Simulation summary

[HSE06] trigonal Na₂CdSTe (P3m1, no. 156), under +1.12% shear between [1-100] and [0001] (remark: without LO-TO splitting): highest-frequency Γ mode without LO–TO splitting = 249 cm-1
[PET-OMat-S (machine-learned potential)] Zr5TaAu2 (P-4m2): K0 = 124 GPa
[SOGGA] tetragonal intermetallic MgZrGa₂ (P4/mmm, no. 123) (remark: without LO-TO splitting): highest-frequency Γ mode without LO–TO splitting = 312 cm-1
[AM05] tetragonal intermetallic Ti₂AuAg₃ (P4mm, no. 99), same cell size and shape as Sc₂AuAg₃: net magnetization = 0.1 μ_B/atom